DFT-HSE06 gives Au substituting for Mn in ilmenite-type MnGeO3 in R-3 (1 in 8) a calculated largest eigenvalue gap in the neighborhood of the Fermi level of 2.018 eV, a calculated energy gap between occupied and unoccupied states of 0.885 eV, a total spin moment per cell of 4 Bohr magnetons and a maximum local spin moment of 4.574 Bohr magnetons. vdW-DF-C09 gives neutral Mo on the W site (next to 6 Se) in ordered W0.5Mo0.5Se1.25Te0.75 in P3m1, trigonal (36-atom cell) a calculated energy gap between occupied and unoccupied states of 0.029 eV. CHGNet 0.3.0+D3(BJ) (machine-learned potential) gives Y6O8Cl in P1, triclinic (far pair) a pair interaction energy (negative = attractive) of 1.871 eV. r²SCAN+rVV10 gives a neutral native S interstitial in Cu2ZnSnS2Se2 in Fmm2, orthorhombic (32-atom cell, from the pure elements) (remark: doubtful: it includes the strain energy of another functional's geometry) a defect formation enthalpy ΔH_f of 1.88 eV. DFT (LDA) gives TaZnB4 in Pmmm, orthorhombic a density of states within about 0.4 eV of the Fermi energy of 0.173 states/eV per atom. PBE+D3(BJ) predicts that the ordered Mg0.5Zn0.5O(11-20) surface in P3m1, trigonal (8.2 Å film) has an ionization energy of 5.77 eV. DFT-PBEsol gives the (11-20) surface of AlBN2 in R3m (4.3 Å film) a surface energy per unit area of 1.81 J m⁻². DFT-r2SCAN gives MnFeSSe in Pmm2, orthorhombic a net magnetic moment μ of 0.98 μB/atom. DFT-PBE gives L1₀-ordered AuAg a calculated bandgap energy of 0.00 eV. SevenNet-0 (machine-learned potential) gives the alpha-gallium(III) fluoride(10-10) surface (7.2 Å film) a surface energy per unit area of 0.53 J m⁻². rSCAN predicts that the lithium scandium oxide(001) surface in P41212, tetragonal (9.9 Å film) has a CBM depth below vacuum of 1.40 eV. DFT-PBEsol gives the D022 VNi3(100) surface in I4/mmm, tetragonal (5.2 Å film) a density of states within about 0.2 eV of the Fermi energy of 1.419 states/eV per atom. DFT-PBE predicts that WGeSi in Cmcm, orthorhombic has a density of states within about 0.2 eV of the Fermi energy of 0.171 states/eV per atom, a polycrystalline shear modulus in the Voigt-Reuss-Hill approximation of 159.8 GPa, a VRH Young's modulus of 376.6 GPa, a ν (Hill average) of 0.178, a polycrystalline P-wave velocity of 6.141 km/s and a S-wave velocity of the polycrystalline material of 3.842 km/s. DFT (LDA) gives ordered Ge0.875Si0.125 in R3, rhombohedral (remark: doubtful) a density of states within about 0.4 eV of the Fermi energy of 0.185 states/eV per atom. DFT-PBEsol predicts that substitutional Ba on the La site in lanthanum sesquioxide in C2/m, monoclinic (under -4.5% of biaxial strain in the (11-20) plane, 25% Ba) has an a-axis length of 6.459 Å, a b-axis length of 4.288 Å, a c lattice constant of 5.764 Å, a mean dopant–neighbour distance over the 7 closest atoms of 2.642 Å and a relative change in volume per atom of 4.592 %. PET-OMat-S (machine-learned potential) gives ordered KCl0.5Br0.5 in P4/mmm, tetragonal a volume of 35.3 Å3/atom. MEAM (force field) gives CoCu in Pmmn, orthorhombic a volume of 11.7 Å3/atom. DFT-r2SCAN gives substitutional Sb on the Sn site (4-fold site) in tritin tetranitride in I41/amd, tetragonal (1 in 12) (remark: doubtful: it includes the strain energy of another functional's geometry) a substitution energy E_sub of 1.70 eV. HSE03 gives RuNbO4 in F222, orthorhombic a net magnetic moment μ of 0.17 μB/atom. MACE-MPA-0+D3(BJ) (machine-learned potential) predicts that the neutral Hf vacancy in ordered Hf0.5Zr0.5O2 in P-4m2, tetragonal (24-atom cell, from the pure elements) has a defect formation enthalpy ΔH_f of 16.47 eV. rVV10 predicts that Ge2NBr in Pmn21 has a lowest optical phonon frequency at Γ (imaginary shown as negative) of 61.53 1/cm. DFT-r2SCAN gives the (010) surface of TaWO4 in Cmmm (7.0 Å film) a surface energy per unit area of 1.38 J m⁻². PBE+D3(BJ) predicts that a sheet of HfZrO3Te in Pmm2 (2 layers) (remark: doubtful) has an ionization energy of 5.10 eV. DFT-r2SCAN predicts that Th2Cu in I4/mcm, tetragonal has a density of states within about 0.2 eV of the Fermi energy of 1.060 states/eV per atom.